First-principles data

formula & symmetry & case & method & remark & result \\
\hline
C2ScTa & Imma & - & r²SCAN & - & density of electronic states g(E) within roughly 0.4 eV on either side of the Fermi level 0.151 states/eV per atom \\
AgMo & R-3m & - & EAM (force field) & doubtful & structural energy difference relative to the P21/m form -2.97 meV per atom \\
CrCu2S4Sn & I-42m & - & GGA-PBE & - & volume per atom 20.7 Å^3/atom \\
ClCrO & - & two-dimensional (2D) nanosheet, in-plane εxx = εyy = +0.8% & revPBE & - & largest local magnetic moment (spin contribution) 3.071 Bohr magnetons \\